Simulation summary

With r2SCAN meta-GGA, we obtain for rhombohedral ZnGaON (space group #160) (temperature: 300, grain: 20) a lattice thermal conductivity along the c axis at 300 K (BTE, r2SCAN) of 55.67 W m-1 K-1.
Calculations on cubic MgBe3Te4 (space group #215) (temperature: 300) with r2SCAN+rVV10 yield a lattice thermal conductivity along the c axis at 300 K (BTE, r2SCAN) of 20.04 W m-1 K-1.